P2O5(100) with a LiF(100) overlayer
functional: r2SCAN+rVV10 with HSE06 band edges
band offset VBM(LiF) − VBM(P2O5): 1.75 eV
band offset CBM(LiF) − CBM(P2O5): 5.99 eV

Ba2NF(10-14) with a KMgF3(100) overlayer
functional: r2SCAN+rVV10 with HSE06 band edges
band offset VBM(KMgF3) − VBM(Ba2NF): -5.76 eV
band offset CBM(KMgF3) − CBM(Ba2NF): 2.20 eV

LiF(100) with a LiH(100) overlayer
functional: r2SCAN+rVV10 with HSE06 band edges
band offset VBM(LiH) − VBM(LiF): 4.89 eV
band offset CBM(LiH) − CBM(LiF): -3.00 eV

La2O2Se(0001) with a CaO(100) overlayer
functional: r2SCAN+rVV10 with HSE06 band edges
band offset VBM(CaO) − VBM(La2O2Se): -1.29 eV
band offset CBM(CaO) − CBM(La2O2Se): 0.760 eV

TiO2(101) (I41/amd) with a BaNb2O6(010) overlayer
functional: r2SCAN+rVV10 with HSE06 band edges
band offset VBM(BaNb2O6) − VBM(TiO2): -0.342 eV
band offset CBM(BaNb2O6) − CBM(TiO2): 0.407 eV

BaO2(001) with a KMgF3(100) overlayer
functional: r2SCAN+rVV10 with HSE06 band edges
band offset VBM(KMgF3) − VBM(BaO2): -3.50 eV
band offset CBM(KMgF3) − CBM(BaO2): 2.44 eV

Gd2O3(110) with a KCl(110) overlayer
functional: r2SCAN+rVV10 with HSE06 band edges
remark: 4f levels left out
band offset VBM(KCl) − VBM(Gd2O3): -1.53 eV
band offset CBM(KCl) − CBM(Gd2O3): -0.325 eV

CaF2(110) with an YTaO4(001) overlayer, lattice match 2
functional: r2SCAN+rVV10 with HSE06 band edges
band offset VBM(YTaO4) − VBM(CaF2): 2.18 eV
band offset CBM(YTaO4) − CBM(CaF2): -1.68 eV

P4/nmm BiOI(001) on Fm-3m PbSe(100)
functional: r2SCAN+rVV10 with HSE06 band edges
band offset VBM(BiOI) − VBM(PbSe): -2.33 eV
band offset CBM(BiOI) − CBM(PbSe): -0.634 eV

Ba2ZrO4(001) with a SrF2(111) overlayer
functional: r2SCAN+rVV10 with HSE06 band edges
band offset VBM(SrF2) − VBM(Ba2ZrO4): -4.05 eV
band offset CBM(SrF2) − CBM(Ba2ZrO4): 0.414 eV

Sb2Te2Se(0001) with an AlSb(111)B overlayer
functional: r2SCAN+rVV10 with HSE06 band edges
band offset VBM(AlSb) − VBM(Sb2Te2Se): 0.384 eV
band offset CBM(AlSb) − CBM(Sb2Te2Se): 1.73 eV

InAs(100) with a MgO(100) overlayer, lattice match 3
functional: r2SCAN+rVV10 with HSE06 band edges
band offset VBM(MgO) − VBM(InAs): -2.98 eV
band offset CBM(MgO) − CBM(InAs): 3.43 eV

Fm-3m NaBr(100) on Pm-3m CsPbF3(100)
functional: r2SCAN+rVV10 with HSE06 band edges
band offset VBM(NaBr) − VBM(CsPbF3): -1.32 eV
band offset CBM(NaBr) − CBM(CsPbF3): 1.25 eV

Mg3NF3(100) with a SrF2(110) overlayer
functional: r2SCAN+rVV10 with HSE06 band edges
band offset VBM(SrF2) − VBM(Mg3NF3): -4.19 eV
band offset CBM(SrF2) − CBM(Mg3NF3): -0.597 eV

MnF2(100) with a LiCl(100) overlayer, lattice match 2
functional: r2SCAN+rVV10 with HSE06 band edges
band offset VBM(LiCl) − VBM(MnF2): -0.957 eV
band offset CBM(LiCl) − CBM(MnF2): 2.12 eV

rhombohedral Al2O3(01-12) with a CdTe(110) overlayer
functional: r2SCAN+rVV10 with HSE06 band edges
band offset VBM(CdTe) − VBM(Al2O3): 3.09 eV
band offset CBM(CdTe) − CBM(Al2O3): -3.81 eV

cubic GaN(110) with a CdF2(110) overlayer
functional: r2SCAN+rVV10 with HSE06 band edges
band offset VBM(CdF2) − VBM(GaN): -3.30 eV
band offset CBM(CdF2) − CBM(GaN): -1.08 eV

OsSi(110) with a SiGe(110) overlayer
functional: r2SCAN+rVV10 with HSE06 band edges
band offset VBM(SiGe) − VBM(OsSi): -0.254 eV
band offset CBM(SiGe) − CBM(OsSi): -0.0396 eV

Te2O5(100) with a TeO2(100) overlayer
functional: r2SCAN+rVV10 with HSE06 band edges
band offset VBM(TeO2) − VBM(Te2O5): 0.926 eV
band offset CBM(TeO2) − CBM(Te2O5): 1.72 eV

TaBO4(110) with a hexagonal GaN(10-10) overlayer
functional: r2SCAN+rVV10 with HSE06 band edges
band offset VBM(GaN) − VBM(TaBO4): 2.88 eV
band offset CBM(GaN) − CBM(TaBO4): 0.787 eV

RbNdO2(10-14) with an AlP(110) overlayer
functional: r2SCAN+rVV10 with HSE06 band edges
remark: 4f levels left out
band offset VBM(AlP) − VBM(RbNdO2): 1.92 eV
band offset CBM(AlP) − CBM(RbNdO2): -0.609 eV

cubic C(111) with a BP(110) overlayer, lattice match 4
functional: r2SCAN+rVV10 with HSE06 band edges
band offset VBM(BP) − VBM(C): 0.265 eV
band offset CBM(BP) − CBM(C): -3.09 eV

NaMgAs(001) with a KCl(100) overlayer
functional: r2SCAN+rVV10 with HSE06 band edges
band offset VBM(KCl) − VBM(NaMgAs): -3.80 eV
band offset CBM(KCl) − CBM(NaMgAs): 1.03 eV

HfO2(010) (Pbca) with a GaP(110) overlayer
functional: r2SCAN+rVV10 with HSE06 band edges
band offset VBM(GaP) − VBM(HfO2): 3.49 eV
band offset CBM(GaP) − CBM(HfO2): -0.309 eV